* SrBePH (P3m1): MACE-MPA-0 (machine-learned potential) lowest optical phonon at the zone centre (negative if imaginary) 176.5 cm⁻¹
* A-lanthanum(III) oxide, uniaxially strained by +1% along [1-100]: DFT (r2SCAN) lowest optical phonon at the zone centre (negative if imaginary) 100.7 cm⁻¹, mean lattice thermal conductivity at 300 K 3.877 W/(m K), lattice thermal conductivity across the c axis at 300 K 3.952 W/(m K), lattice thermal conductivity along the c axis at 300 K 3.727 W/(m K), mean lattice thermal conductivity at 300 K with a single isotope of each element 3.878 W/(m K)
* rock salt strontia, uniaxially strained by -2.4% along [111]: r2SCAN+D4 lowest optical phonon at the zone centre (negative if imaginary) 220.2 cm⁻¹, mean electronic relative permittivity 3.528, long-wavelength refractive index (mean over directions) 1.878, birefringence (extraordinary less ordinary index) -0.010 [expt.: unstrained SrO (Fm-3m): electronic permittivity 3.31 (square of refractive index, labelled sodium D line), refractive index 1.87 (average index)]
* MgPb<sub>2</sub>ZnSe<sub>4</sub> (P-42m), at the lattice parameters of MgCd<sub>2</sub>ZnSe<sub>4</sub>: PET-OMat-S (machine-learned potential) lowest optical phonon at the zone centre (negative if imaginary) -37.12 cm⁻¹
* Cs<sub>2</sub>SrF<sub>4</sub> (I4/mmm), +1% biaxial strain parallel to (001): hybrid DFT (HSE06) lowest optical phonon at the zone centre (negative if imaginary) 16.30 cm⁻¹
* Co<sub>3</sub>NiMn<sub>4</sub> (Im-3m): MACE-MPA-0 (machine-learned potential) lowest optical phonon at the zone centre (negative if imaginary) 123.3 cm⁻¹
* Ta<sub>2</sub>W<sub>3</sub>Mn (R-3m), at the lattice parameters of Ta<sub>2</sub>V<sub>3</sub>Mn: hybrid DFT (HSE06) lowest optical phonon at the zone centre (negative if imaginary) 118.2 cm⁻¹
* TaSiGe (P3<sub>2</sub>12): hybrid DFT (HSE06) lowest optical phonon at the zone centre (negative if imaginary) 94.72 cm⁻¹
* magnesium gallium selenide (Fd-3m): DFT (r2SCAN) lowest optical phonon at the zone centre (negative if imaginary) 57.35 cm⁻¹
* HfSi5C6 (R3), +3% biaxial strain in the (0001) plane: DFT (r2SCAN) lowest optical phonon at the zone centre (negative if imaginary) 123.3 cm⁻¹, mean electronic relative permittivity 8.027, long-wavelength refractive index (mean over directions) 2.833, birefringence (extraordinary less ordinary index) 0.051
* CuAlSnS<sub>4</sub> (I-4), at the lattice parameters of CuAlSnSe<sub>4</sub>: DFT (r2SCAN) lowest optical phonon at the zone centre (negative if imaginary) 73.91 cm⁻¹
* Ti<sub>2</sub>RuCu (Fm-3m): vdW-DF2 lowest optical phonon at the zone centre (negative if imaginary) 125.1 cm⁻¹
* Rb2KCl3 (P-3m1): DFT-PBEsol lowest optical phonon at the zone centre (negative if imaginary) 55.34 cm⁻¹, mean electronic relative permittivity 2.395, long-wavelength refractive index (mean over directions) 1.548, birefringence (extraordinary less ordinary index) 0.001
* Hf<sub>3</sub>TiRh<sub>4</sub>As<sub>4</sub> (P-43m): AM05 lowest optical phonon at the zone centre (negative if imaginary) 114.8 cm⁻¹
* RbO<sub>3</sub>Cl (R3m): DFT (r2SCAN) lowest optical phonon at the zone centre (negative if imaginary) 82.70 cm⁻¹
* cesium tin tribromide (I4/mcm): hybrid DFT (HSE06) lowest optical phonon at the zone centre (negative if imaginary) -54.11 cm⁻¹
* xenon dibromide (I4/mmm): SevenNet-0+D3(BJ) (machine-learned potential) (remark: doubtful: it relaxed to a cell whose proportions differ from the given one's by over 8%) lowest optical phonon at the zone centre (negative if imaginary) 65.35 cm⁻¹
* TiAuZnGa (Pmmm): SG4 lowest optical phonon at the zone centre (negative if imaginary) 96.39 cm⁻¹
* Ba<sub>2</sub>LiO<sub>3</sub> (Immm): hybrid DFT (HSE06) lowest optical phonon at the zone centre (negative if imaginary) -473.7 cm⁻¹
* FrCsAt<sub>2</sub> (P4/mmm), -0.8% biaxial strain parallel to (001): DFT-PBEsol lowest optical phonon at the zone centre (negative if imaginary) 30.34 cm⁻¹, mean electronic relative permittivity 4.003, long-wavelength refractive index (mean over directions) 2.001, birefringence (extraordinary less ordinary index) 0.000
* CsK<sub>2</sub>BiF<sub>6</sub> (R3): DFT-PBEsol lowest optical phonon at the zone centre (negative if imaginary) 57.62 cm⁻¹, mean electronic relative permittivity 2.248, long-wavelength refractive index (mean over directions) 1.499, birefringence (extraordinary less ordinary index) -0.017
* 1T-palladium disulfide: DFT (LDA) (remark: doubtful: it relaxed to a cell whose proportions differ from the given one's by over 8%) lowest optical phonon at the zone centre (negative if imaginary) 207.6 cm⁻¹
* CaReF<sub>6</sub> (R-3): PET-OMat-S (machine-learned potential) lowest optical phonon at the zone centre (negative if imaginary) 27.39 cm⁻¹
* SnPtS2Se2 (C2/m): HSE06+D3(BJ) lowest optical phonon at the zone centre (negative if imaginary) 87.25 cm⁻¹
* In5Al3Sb8 (R3m): PET-MAD-S 1.6 (machine-learned potential) lowest optical phonon at the zone centre (negative if imaginary) 20.06 cm⁻¹
* Hf<sub>3</sub>ZrSn<sub>2</sub> (P-4m2), -1% biaxial strain parallel to (001): DFT-PBEsol lowest optical phonon at the zone centre (negative if imaginary) 63.72 cm⁻¹
* Hf<sub>2</sub>NbRh<sub>6</sub>Zn<sub>3</sub> (Immm), uniaxially strained by -2.25% along [010]: MACE-MPA-0 (machine-learned potential) lowest optical phonon at the zone centre (negative if imaginary) 45.75 cm⁻¹
* NbSTe (P3m1): r2SCAN+rVV10 lowest optical phonon at the zone centre (negative if imaginary) 20.47 cm⁻¹
* RbLiCdF<sub>6</sub> (P312): hybrid DFT (HSE06) lowest optical phonon at the zone centre (negative if imaginary) -344.8 cm⁻¹
* YCoAl2 (Cmcm), +1.5% uniaxial strain along [100]: DFT (r2SCAN) lowest optical phonon at the zone centre (negative if imaginary) 112.8 cm⁻¹
* La<sub>2</sub>CN<sub>2</sub>O<sub>2</sub> (P-3m1): DFT (r2SCAN) lowest optical phonon at the zone centre (negative if imaginary) 89.15 cm⁻¹, mean lattice thermal conductivity at 300 K 7.757 W/(m K), lattice thermal conductivity across the c axis at 300 K 9.263 W/(m K), mean lattice thermal conductivity at 300 K with a single isotope of each element 7.758 W/(m K)
* BaCo<sub>2</sub>F<sub>6</sub> (P-31m), uniaxially strained by +2.4% along [11-20]: DFT-PBEsol lowest optical phonon at the zone centre (negative if imaginary) 72.95 cm⁻¹